First-principles data

When rhombohedral GeSSe (space group R-3m) is calculated with r²SCAN+rVV10, the net spin moment is 0.00 μB/atom.